Calculated properties

[hybrid DFT (HSE06)] tetragonal ordered NaZnSb0.5As0.5 (P-4m2): E_form = -0.31 eV per atom
[DFT (r2SCAN)] monoclinic BaLaNiSbO6 (Cm), under 4 GPa: mean atomic volume = 12.7 A^3/atom
[r2SCAN+rVV10] tetragonal Ru3CoNiAl5 (P4mm), under 8 GPa: mean atomic volume = 12.1 A^3/atom
[DFT-PBEsol] TiWAlC (P-3m1), on the lattice of TiCrAlC: mean density of states in a window of roughly ±0.2 eV centred on EF = 0.311 states/eV per atom
[HSE06+D3(BJ)] monoclinic C2MgN2Se2 (P2_1/c): hole conductivity effective mass (directional harmonic mean) = 1.262 m_0
[DFT (r2SCAN)] rhombohedral HgAlSbS (R3m): mean atomic volume = 27.9 A^3/atom
[DFT-PBEsol] SrH4O2Br2 (C2/m): E_form = -1.50 eV per atom; vs experiment: SrH4O2Br2 (phase not stated): formation enthalpy = -1330 kJ/mol (single crystal)
[DFT (r2SCAN)] cubic NaBaZnBi (F-43m): electron band mass = 0.19 m_0